First-principles data

With PBE+D3(BJ), we obtain for TiMoS4 in P-6m2 a unit cell dimension a of 3.218 Å and a unit cell dimension c of 11.88 Å.
Calculations on WSSe in P3̄m1 with PET-OMat-S+D3(BJ) (machine-learned potential) yield a formation energy of -0.75 eV atom⁻¹.